CaBa3H4N4 [I4mm] by PBEsol+D3 (remark: doubtful) => hole effective mass mh* harmonically averaged over directions 0.810 m0
MoV2Ti [Fm-3m] by r2SCAN => bulk modulus B0 187 GPa
CuHfSn [P63mc] by WC (remark: doubtful: it includes the strain energy of another functional's geometry) => ΔEf -0.33 eV per atom
Ba2CsF5 [I4/mmm] by PET-MAD-S 1.6 (machine-learned potential) => ΔEf -3.74 eV per atom